Computed values

| Crystal | Functional | Remark | Result |
|---|---|---|---|
| formation of MoCl* and NH3* from Mo(NH3)Cl* on the Mo/N-terminated (001) facet of β-phase Mo2N | rev-vdW-DF2 | - | d(Mo–N) at the transition state for the bond being cleaved 2.59 Å; ν‡ (magnitude of the imaginary frequency, fixed slab) 187 cm^-1; total net Bader charge of the adsorbed species in the TS geometry -0.23 e; ZPE(TS) − ZPE(reactant state) -0.06 eV |
| the reaction Mo((CH3)3CN)* → Mo* + (CH3)3CN* on Mo(321) | rev-vdW-DF2 | - | d(Mo–N) at the transition state for the bond being cleaved 3.16 Å; ν‡ (magnitude of the imaginary frequency, fixed slab) 86 cm^-1; total net Bader charge of the adsorbed species in the TS geometry -0.90 e; ZPE(TS) − ZPE(reactant state) -0.01 eV |
| the reaction Mo(N(CH3)2)3* → Mo(N(CH3)2)2* + N(CH3)2* on Si-terminated hexagonal MoSi2(10-11) | rev-vdW-DF2 | the saddle has no imaginary mode on a rigid slab | d(Mo–N) at the transition state for the bond being cleaved 2.87 Å; total net Bader charge of the adsorbed species in the TS geometry -0.90 e; ZPE(TS) − ZPE(reactant state) -0.01 eV |